HSE03 predicts that neutral Ga_Y in GaRuY (space group P-6m2) (calculated in a cell of 36 atoms) has an electronic density of states near the Fermi level (within about 0.4 eV) of 0.506 states/eV per atom.
r2SCAN+D3(BJ)-ATM gives As_Ru in RuO₂ (ruthenium dioxide) (space group P4₂/mnm) (1-in-8 replacement) a substitutional energy of 0.0 eV.
LAK predicts that the (11-20) facet of CoCuK₂H₆ (space group P-3m1) (t_film = 11.1 Å) has a theoretical bandgap energy of 1.4 eV.
PET-OMat-S (machine-learned potential) predicts that neutral Ag_Bi in BiAgPd₆ (space group P4/mmm) (32-atom simulation cell, with respect to the elemental phases) has a defect formation energy of 1.2 eV.